fluorinated monoclinic HfO2(001), with 7.6 bridging F per nm², surface Hf atom (bonded to 4 O and 2 F, and to O of the adsorbate; 1.1 Å below the adsorbate-free surface's top heavy atom) beside intact adsorbed CO2, coverage 0.95 per nm²
functional: r²SCAN on r²SCAN+rVV10 geometries
remark: one of several forms of this termination; the surface is metastable, as it has a lower form
Bader charge of Hf (ground state): 2.66 e
Bader charge of Hf (with the core hole, counting its charge): 2.84 e